First-principles data

r²SCAN run on Ag₂AlF₆ in P2₁/c, No. 14 finished: local magnetic moment on Ag = 0.33 μ_B
r²SCAN+U run on hexagonal Cs2NaFeF6 in R-3m finished: first-neighbor distance r(Fe–F) = 1.95 Å, first-neighbor distance r(Na–F) = 2.25 Å, first-neighbor distance r(Cs–F) = 3.12 Å
r²SCAN run on SrMg₂Cu₄ in I4/mcm, No. 140 finished: electronic density of states at the Fermi level N(EF) = 0.44 per eV per atom
r²SCAN+rVV10 run on KBi(C2O4)2·5H2O in Fdd2 finished: first-neighbor distance r(H–O) = 0.97 Å, first-neighbor distance r(C–O) = 1.25 Å, first-neighbor distance r(Bi–O) = 2.39 Å, first-neighbor distance r(K–O) = 2.77 Å
r²SCAN+U run on Na₂MoF₅ in C2/c, No. 15 finished: average volume per atom = 14.3 Å3/atom
r²SCAN+U run on Ba₂Ti₂F₁₁ in P3₂21, No. 154 finished: magnetization M = 0.07 μB per atom
r²SCAN run on BaAu4Al8Si in P4mm finished: modulus of elasticity in shear = 49.2 GPa, Young's modulus E = 126 GPa, transverse contraction ratio = 0.28, density = 7.17 g cm⁻³, bulk modulus (K) = 96.1 GPa, universal anisotropy index A^U = 0.27
r²SCAN run on MgInGaS₄ in I4̄, No. 82 finished: VB1–VB2 splitting = 0.00 eV
r²SCAN + SOC run on CaYAuTe₃ in Cmcm, No. 63 finished: VB spin splitting = 0.00 meV, k-linear spin-splitting coefficient of the valence band = 0.00 eV Å, spin splitting of the conduction band = 0.00 meV, SOC-induced spin-splitting parameter α (conduction band) = 0.00 eV Å
r²SCAN run on ordered CuTe₀.₅Se₀.₅ in R3m, No. 160 finished: calculated band gap = 0.00 eV
r²SCAN run on V4WIr5 in P4/mmm finished: calculated band-gap energy (incl. SOC) = 0.00 eV
r²SCAN run on Rh3Sn in Pm-3m finished: density of states at the Fermi level with spin-orbit coupling = 0.90 per eV per atom
r²SCAN run on Ti3O3N2 in Cmcm finished: Ti 3d orbital occupancy per atom = 2.0, centroid of the occupied Ti 3d PDOS (E_VBM = 0) = -3.53 eV, O 2p orbital occupancy per atom = 4.9, centroid of the occupied O 2p PDOS (E_VBM = 0) = -3.58 eV, N 2p orbital occupancy per atom = 4.1, centroid of the occupied N 2p PDOS (E_VBM = 0) = -2.30 eV
r²SCAN run on La₂CoGa in Cmcm, No. 63 finished: modulus of the gallium nuclear quadrupole coupling e²Qq/h = 24.8 MHz, highest nuclear quadrupole resonance frequency of gallium = 13.7 MHz
r²SCAN+U shifted to the HSE06 gap run on GdVF₆ in Fm3̄m, No. 225 finished: n(0) = 1.43, high-frequency dielectric constant = 2.05, real refractive index (589 nm) = 1.44, Abbe number (νd) = 61, threshold energy for direct absorption of 1 per micrometer = 3.77 eV, calculated blueshift of the absorption onset from the bandgap = 0.20 eV
r²SCAN+U+rVV10 run on Rb2NaTiBr6 in C2/m finished: electron density-of-states effective mass = 2.7 m_0, conduction band effective density of states Nc at 300 K = 1.1e+20 cm⁻³, separation between the lowest conduction band and the next one of the same spin = 0.03 eV, absolute energy difference between the majority- and minority-spin conduction band edges = 0.70 eV, hole effective mass = 4.0 m_0, mdh* = 2.4 m_0